DFT results

[r2SCAN+rVV10] alpha-lithium ditellurite: density ρ = 4.77 g/cm3, energy relative to competing phases = -4 meV/atom, cohesion energy = 4.08 eV/atom
[DFT (r2SCAN)] HfIr6Ga (space group Fm-3m): density ρ = 19.65 g/cm3, energy relative to competing phases = 130 meV/atom, cohesion energy = 6.90 eV/atom, density of states at the Fermi level = 1.06 per eV per atom